Calculated properties

rhombohedral La3Ir7Zn2 [#166] was studied in r²SCAN, where its real dielectric function ε1(633 nm) equals -9.5 and its imaginary part of the dielectric function at 633 nm equals 28. Within r²SCAN+U, trigonal Sr3Fe2TiO9 [#164] is found to have an interband ε2 at 0.5 eV of 13, an interband ε2 at 0.75 eV of 7.4, an interband ε2 at 1 eV of 10, an interband ε2 at 1.25 eV of 9.2, an interband ε2 at 1.5 eV of 6.6 and an interband ε2 at 2 eV of 2.7.